{"compound": "RbAuS", "space_group": "Cmcm, orthorhombic", "system": "T = 300 K", "method": "r²SCAN+rVV10", "median phonon group velocity (heat-carrying modes, minimum-κ direction) [km s⁻¹]": 1.0, "median relaxation time τ of the heat carriers in the most thermally resistive direction [ps]": 8.6}
{"compound": "ScZr3Sb2", "space_group": "I4mm", "system": "at 600 K", "method": "r²SCAN", "median phonon group velocity (heat-carrying modes, minimum-κ direction) [km s⁻¹]": 2.3, "median relaxation time τ of the heat carriers in the most thermally resistive direction [ps]": 19}
{"compound": "BaPdTeO6", "space_group": "P312", "system": "at 300 K", "method": "r²SCAN", "median phonon group velocity (heat-carrying modes, minimum-κ direction) [km s⁻¹]": 1.7, "median relaxation time τ of the heat carriers in the most thermally resistive direction [ps]": 16}
{"compound": "SrAl₂Te₄", "space_group": "I422, tetragonal", "system": "T = 600 K", "method": "r²SCAN+rVV10", "v_median of heat carriers along the axis of largest κ [km s⁻¹]": 1.5, "median τph (heat carriers, highest-κ direction) [ps]": 3.8}
{"compound": "NaSnP", "space_group": "P6₃mc, hexagonal", "system": "T = 600 K", "method": "r²SCAN+rVV10", "v_median of heat carriers along the axis of largest κ [km s⁻¹]": 1.6, "median τph (heat carriers, highest-κ direction) [ps]": 5.3}
{"compound": "Cs₂Ni₃S₄", "space_group": "P6₃/mmc, hexagonal", "system": "T = 300 K", "method": "r²SCAN+rVV10", "median phonon group velocity (heat-carrying modes, minimum-κ direction) [km s⁻¹]": 1.5, "median relaxation time τ of the heat carriers in the most thermally resistive direction [ps]": 14}
{"compound": "LiCo₂O₄", "space_group": "P2/m, monoclinic", "system": "T = 300 K", "method": "r²SCAN+U", "median phonon group velocity (heat-carrying modes, minimum-κ direction) [km s⁻¹]": 2.2, "median relaxation time τ of the heat carriers in the most thermally resistive direction [ps]": 8.2}
{"compound": "RbAuO₂", "space_group": "Cmcm, orthorhombic", "system": "T = 600 K", "method": "r²SCAN", "v_median of heat carriers along the axis of largest κ [km s⁻¹]": 3.7, "median τph (heat carriers, highest-κ direction) [ps]": 1.1}
{"compound": "NaDyS2", "space_group": "R-3m", "system": "at 600 K", "method": "r²SCAN", "v_median of heat carriers along the axis of largest κ [km s⁻¹]": 1.7, "median τph (heat carriers, highest-κ direction) [ps]": 3.7}
{"compound": "Mn₂PS₆", "space_group": "P-31m, trigonal", "system": "T = 300 K", "method": "r²SCAN+rVV10", "median phonon group velocity (heat-carrying modes, minimum-κ direction) [km s⁻¹]": 1.7, "median relaxation time τ of the heat carriers in the most thermally resistive direction [ps]": 41}
{"compound": "Sn₃O₄", "space_group": "Pbam, orthorhombic", "system": "T = 300 K", "method": "r²SCAN", "median phonon group velocity (heat-carrying modes, minimum-κ direction) [km s⁻¹]": 1.3, "median relaxation time τ of the heat carriers in the most thermally resistive direction [ps]": 23}
{"compound": "WMoTeSeS₂", "space_group": "P3m1, trigonal", "system": "T = 600 K", "method": "r²SCAN+rVV10", "v_median of heat carriers along the axis of largest κ [km s⁻¹]": 2.3, "median τph (heat carriers, highest-κ direction) [ps]": 18}